DFT results

[ωB97M-V/SMD//B3LYP-D4] second intermediate of Ga–O bond scission in GaF₂(H₂O)–OGa(OH)₂(H₂O) (Ga₂O₃ cluster model) by aqueous HF together with H₃O⁺, 3 further explicit waters, etchant at 1 mol/L, its parts already together, a path on which the metal first binds the new group; at this point: with the bond whole and a new group other than water on the metal: Ga-O WBO (bond to leaving group) = 0.19, IAO-derived charge of the gallium center = 1.41 e, leaving-oxygen IAO charge = -0.66 e
[ωB97M-V/SMD//B3LYP-D4] the third transition state in the aqueous cleavage of the Ga-O bond of Ga(OH)2(H2O)-OSi(OH)3 (a cluster model of a silicate of Ga) by H2O2 (keeping its O-O bond), 3 further explicit waters, etchant at 1 mol/L, a path on which the metal first binds the new group; at this point: 2 H transfers: Ga-O WBO (bond to leaving group) = 0.47, IAO-derived charge of the gallium center = 1.37 e, leaving-oxygen IAO charge = -0.91 e